We ran HISS on the molecular N2 interstitial defect in a-InGaZnO4 cooled at a rate of 270 K ps⁻¹ (at a site beside a void where it rests at charge 0 as an N2 molecule, with N bonded to no metal, and N bonded to no metal, Fermi level at the conduction band minimum, against N2 gas) (remark: a learned potential made the glass; not checked against measurements; without dispersion; one site in one model) and found that its formation energy at charge 0 is 0.16 eV.
We ran HSE06 (partly with r²SCAN force constants) + T-matrix and Boltzmann transport on F incorporated on the O sublattice (F_O) in corundum (alumina) (charge +1, no free-carrier scattering, 1e20 defects/cm³) (remark: the same calculation in r2SCAN missed its lab check on dopants that give free carriers; the defect's scattering is probably a little low) and found that its mean defect scattering rate of 2 THz phonons is 0.16 ns⁻¹, its mean defect scattering rate of 3 THz phonons is 0.87 ns⁻¹, its mean defect scattering rate of 4 THz phonons is 3.0 ns⁻¹, its mean defect scattering rate of 6 THz phonons is 22 ns⁻¹, its mean defect scattering rate of 8 THz phonons is 49 ns⁻¹ and its mean defect scattering rate of 12 THz phonons is 79 ns⁻¹.
We ran optB88-vdW//rev-vdW-DF2 on the dissociation of adsorbed Si3H8 into adsorbed SiH3SiHSiH3 and H on the Si-terminated (111) surface of C54-phase TiSi2 with 8.8 preadsorbed Si atoms per nm² (1.36 nm² cell) (remark: the same calculation in rev-vdW-DF2 missed its lab check on clean surfaces' barriers; the clean surface was searched harder than the layer; it binds differently on the clean surface; the clean surface's value is doubtful) and found that its TS energy shift, covered minus clean surface, gas-referenced is 0.96 eV.
When Zr3AlN (Cmcm) (r2SCAN structure, axes a < c < b) is calculated with LAK, the specific Sharvin conductance, (111) plane is 0.659 ×10¹⁵ S/m².
We ran r²SCAN+rVV10 on the reaction [C5H15N2Si]* + Ru(tmm)(CO)3 → [C5H15N2Si]Ru(tmm)(CO)2* + CO (Ru(tmm)(CO)3 = tricarbonyl(trimethylenemethane)ruthenium) at a full inhibitor layer of tris(dimethylamino)(methyl)silane (bound by SiMe(NMe2)3 + H* → SiC5H15N2* + C2H7N; 1.4 per nm²) on a-SiO2 (4.1 OH/nm²) (1.45 nm² cell) (remark: an unconfirmed saddle; one patch of a glass that a learned potential made; the slab has a lower form) and found that its Ru–N distance between the reacting atoms in the transition state is 2.98 Å and its Ru–C distance between the reacting atoms in the transition state is 2.72 Å.
When an O atom (neighbours Ga at 1.93 Å (which has 6 O), Ga at 1.97 Å (5 O), Ga at 2.20 Å (4 O), In at 2.21 Å (6 O); 3.07 Å from the defect) at an O vacancy holding one H (charge 0; as H on metal; the missing O was bonded to 2 In and 1 Ga; nearest metals In at 1.8 Å, Ga at 1.9 Å, In at 2.4 Å, Ga at 3.2 Å and Ga at 3.3 Å) in amorphous InGaO_x (In/Ga = 1/2) is calculated with HSE06 on r²SCAN geometries (remark: not checked against measurements; a learned potential made the glass; it may ionize in a larger cell; this form is never the stable one in HSE06), the one-third of the trace of the ¹⁷O hyperfine tensor is -45.3 MHz, the oxygen-17 principal hyperfine parameter A of smallest magnitude is -36.4 MHz, the ¹⁷O hyperfine tensor eigenvalue of second-largest magnitude is -36.5 MHz and the largest-magnitude principal value of the ¹⁷O hyperfine tensor is -63.0 MHz.
When breakdown of RhCl(PF3)2 already adsorbed on Al/Rh-terminated RhAl(110) into RhCl(PF3)* and PF3* is calculated with r²SCAN+rVV10//rev-vdW-DF2 (remark: the same calculation in rev-vdW-DF2 missed its lab check; it probably has a faster way to split; only an estimate, as no saddle converged), the activation energy (Ea) relative to the adsorbed reactant state is 0.75 eV and the transition-state energy referenced to the vapour-phase reactant is -2.59 eV.
When the metal-to-metal interface of bcc Mo(110) with an interfacial Cl dose of 7.1 × 10¹⁴ at/cm² (listed from the bottom up, close-packed rows parallel) is calculated with r²SCAN (remark: this method missed its lab check; an idealized interface), the work of separation at the weakest cut is 1.37 J/m2.
We ran HSE on Pd incorporated on the Hf sublattice (Pd_Hf) in m-hafnium oxide (in its lowest form at each charge) (remark: not checked against measurements) and found that its lowest principal value of the force dipole tensor at defect charge q = 0 (positive when it dilates the crystal) is -11.3 eV, its median of the three elastic dipole tensor eigenvalues for the defect with charge 0 (positive when the crystal tends to expand) is -2.3 eV and its largest eigenvalue of the defect force-dipole tensor at charge 0 (positive when the defect expands the lattice) is 3.7 eV.
When a vacancy adjacent to Ge on a lattice site (V_Si–Ge_Si) in diamond cubic silicon (net spin 0 μB at charge +2 and 1 μB at charge +1) is calculated with HISS (remark: such barriers missed their lab check, and real ones can be far lower), the hole capture barrier Eb (classical, CCD, initial charge state q = +1) is 0.02 eV and the Marcus hole-capture barrier, q = +1 is 0.01 eV.
We ran optB88-vdW//r²SCAN+rVV10 on H2O adsorbed on a full inhibitor layer of 3-hexyne (bound by hexyne + H* → C6H11*; 2.8 per nm²) on OH-covered Cu2O(100) (5.6 bridging OH per nm²), a model for native Cu oxide (1.43 nm² cell) (remark: r2SCAN+rVV10 missed its lab check on layers' densities and losses) and found that its energy change on adsorption of the intact molecule (negative if bound) is -0.53 eV.
We ran harmonic transition-state theory on rev-vdW-DF2 on RuO(C2H5)F3* → RuO(C2H4)F3* + H* on Ru(0001) (remark: this method missed its lab check on barriers) and found that its log10 of the forward rate constant in s⁻¹ at 200 °C is 5.8, its log10 of the forward rate constant in s⁻¹ at 300 °C is 6.9, its log10 of the forward rate constant in s⁻¹ at 400 °C is 7.8 and its log₁₀(k_−1/s⁻¹), reverse step, per site with θ = 1 for each reacting adsorbate, T = 300 °C is 4.6.
When Lu3Cu4Ge4 (Immm) (r2SCAN structure, axes a < b < c) is calculated with HSE, the a-axis ρ₀λ figure of merit in the constant-mean-free-path approximation is 21.8 ×10⁻¹⁶ Ω m², the ρλ along the b axis at constant λ is 31.9 ×10⁻¹⁶ Ω m², the ρλ along the c axis at constant λ is 44.3 ×10⁻¹⁶ Ω m² and the constant-mean-free-path ρλ (harmonic mean over the three principal axes) is 30.1 ×10⁻¹⁶ Ω m².
When the reaction AlH3(N(CH3)3)* → AlH2(N(CH3)3)* + H* on Al-terminated RuAl(100) precovered with 14.9 Al per nm² (1.07 nm² cell) is calculated with optB88-vdW//rev-vdW-DF2 (remark: the same calculation in rev-vdW-DF2 missed its lab check on clean surfaces' barriers; a bond is so stretched that an adsorbate may be little more than its pieces; an adsorbed state may be short-lived; the layer is metastable), the activation energy (Ea) relative to the adsorbed reactant state is 0.19 eV.
When a free-standing (001) film of 6 cation layers cut from polar orthorhombic (Pca21) ZrO2 (polar axis c, at +3% biaxial strain, bare, faces named by its polarization as cut) is calculated with LDA on r²SCAN+rVV10 geometries (remark: not checked against measurements), the relative energy of the identically strained bulk counterpart (unstrained monoclinic P21/c bulk taken as zero) is 167.6 meV per cation.
When an O atom (bonded to 2 In, 1 Ga and 1 Zn; to 3 In and 1 Ga without the defect; 3.57 Å from the defect) at interstitial H (charge -1; as a hydroxyl; nearest metals Ga at 2.3 Å, In at 2.5 Å, In at 2.5 Å, In at 2.8 Å and Ga at 2.9 Å) in amorphous multicomponent oxide with In, Ga and Zn cations in a mole ratio of 3:1:1 is calculated with r²SCAN (remark: not checked against measurements; a learned potential made the glass; it may ionize in a larger cell; metals trap two of the electrons, and in HSE06 such forms are almost never as stable as charge +1; includes a lasting rearrangement of the glass; without the cell's charged background, about 0.2 eV higher per unit of positive charge; with the core hole its sign may differ), the initial-state contribution to the O 1s binding energy shift from the average over O atoms in the defect-free film is -0.46 eV and the defect-induced initial-state shift in the O 1s binding energy of the same atom is -0.80 eV.